Calculated properties

r2SCAN run on cubic perovskite CaNiH₃ finished: average Ca Bader charge = 1.43 e, average Ni Bader charge = 0.00 e, average H Bader charge = -0.48 e
r2SCAN+rVV10 run on PbFCl-type calcium fluoride bromide finished: average Ca Bader charge = 1.64 e, average Br Bader charge = -0.79 e, average F Bader charge = -0.85 e
r2SCAN run on Cd1 Eu1 Pt1 (space group Pnma) finished: average Eu Bader charge = 1.34 e, average Pt Bader charge = -1.42 e, average Cd Bader charge = 0.09 e
r2SCAN run on As2 N2 Th3 (space group C2/m) finished: average Th Bader charge = 2.23 e, average As Bader charge = -1.60 e, average N Bader charge = -1.75 e
r2SCAN run on Cs₂ZrO₃ (cesium metazirconate) (space group Cmcm) finished: average Cs Bader charge = 0.83 e, average Zr Bader charge = 2.49 e, average O Bader charge = -1.38 e
r2SCAN run on Au5 Mn3 (space group C2/m) finished: average Mn Bader charge = 1.01 e, average Au Bader charge = -0.61 e
r2SCAN run on Ge2 K2 O7 Zr1 (space group C2/c) finished: average K Bader charge = 0.87 e, average Zr Bader charge = 2.75 e, average Ge Bader charge = 2.46 e, average O Bader charge = -1.34 e
r2SCAN run on RaCl₂·2H₂O (space group P2₁/c) finished: average Ra Bader charge = 1.70 e, average O Bader charge = -1.26 e, average H Bader charge = 0.61 e, average Cl Bader charge = -0.80 e
r2SCAN run on As1 K2 Pd3 (space group R3̄m) finished: average K Bader charge = 0.71 e, average Pd Bader charge = -0.32 e, average As Bader charge = -0.46 e
r2SCAN run on Cd1 F8 K3 Tl3 (space group R3̄m) finished: average K Bader charge = 0.88 e, average Tl Bader charge = 0.84 e, average Cd Bader charge = 1.45 e, average F Bader charge = -0.83 e
r2SCAN run on Co1 Cr2 Rh9 (space group P4/mmm) finished: average Cr Bader charge = 1.03 e, average Co Bader charge = 0.49 e, average Rh Bader charge = -0.28 e
r2SCAN run on Se4 Tc2 V1 (space group P1) finished: average V Bader charge = 1.27 e, average Tc Bader charge = 0.54 e, average Se Bader charge = -0.59 e
r2SCAN run on Cu5As (space group P-62m) finished: average Cu Bader charge = 0.08 e, average As Bader charge = -0.38 e
r2SCAN+rVV10 run on Ag2 Bi5 Ca5 (space group C2/m) finished: average Ca Bader charge = 1.39 e, average Ag Bader charge = -0.48 e, average Bi Bader charge = -1.20 e
r2SCAN+U run on Ba8 Mn8 O23 (space group Amm2) finished: average Ba Bader charge = 1.62 e, average Mn Bader charge = 1.87 e, average O Bader charge = -1.22 e
r2SCAN run on C3 Mn2 Mo4 Zn3 (space group C2/c) finished: average Mo Bader charge = 0.89 e, average Mn Bader charge = 0.76 e, average Zn Bader charge = -0.22 e, average C Bader charge = -1.47 e